DFT results

orthorhombic ZnLi₄TeO₆ (Fdd2, #43) was studied in HSE, where its ΔEf equals -1.75 eV/atom.

hexagonal Cu₂SiO₃ (P6₃/m, #176) was studied in r²SCAN, where its ΔEf equals -1.60 eV/atom.

Within r²SCAN, ZnB2O4 (R-3) is found to have a ΔEf of -2.27 eV/atom.

TiPd7I (P-1) was studied in r²SCAN+rVV10, where its ΔEf equals -0.32 eV/atom.

orthorhombic AlPtNb (Cmcm, #63) was studied in r²SCAN, where its ΔEf equals -0.78 eV/atom.

Within r²SCAN, tetragonal Mo₃Ge₅ (P-4n2, #118) is found to have a ΔEf of -0.06 eV/atom.

orthorhombic AlLi₃Te₃ (Cmc2₁, #36) was studied in r²SCAN+rVV10, where its ΔEf equals -0.93 eV/atom.

Within r²SCAN+rVV10, Hg2Mo2O7 (P-1) is found to have a ΔEf of -1.66 eV/atom.